DFT results

FeIr<sub>2</sub>Rh (Pmm2, no. 25), (110) surface plane, slab thickness = 4.3 Å
functional: MACE-MPA-0 (machine-learned potential)
remark: not the ground state
surface energy: 2.14 J m⁻²

TiTaAl<sub>4</sub> (Cmcm, no. 63), (010) surface plane, slab thickness = 18.2 Å
functional: hybrid DFT (HSE06)
remark: doubtful: it includes the strain energy of another functional's geometry
surface energy: 1.87 J m⁻²

Y<sub>6</sub>CuSe<sub>3</sub>S<sub>2</sub> (C2/m, no. 12), (010) surface plane, slab thickness = 11.9 Å
functional: hybrid DFT (HSE06)
remark: doubtful: it includes the strain energy of another functional's geometry
surface energy: 0.95 J m⁻²

Sc4RuPd3 (P4/mmm), (110) surface, 9.1 Å film
functional: DFT (PBEsol)
surface energy: 1.57 J m⁻²

Sc<sub>5</sub>ZrP<sub>6</sub> (C2/m, no. 12), (010) surface plane, slab thickness = 11.1 Å
functional: vdW-DF-cx
remark: doubtful: it includes the strain energy of another functional's geometry
surface energy: 1.85 J m⁻²

BaSrBiF2 (I4mm), (100) surface, 8.2 Å film
functional: DFT (LDA)
remark: doubtful: it includes the strain energy of another functional's geometry
surface energy: 0.66 J m⁻²

Ti3RhZn2 (P4mm), (110) surface, 4.4 Å film
functional: DFT (PBEsol)
surface energy: 1.85 J m⁻²

GdO<sub>2</sub> (C2/m, no. 12), (010) surface plane, slab thickness = 3.9 Å
functional: hybrid DFT (HSE06)
remark: doubtful: it includes the strain energy of another functional's geometry
surface energy: 1.10 J m⁻²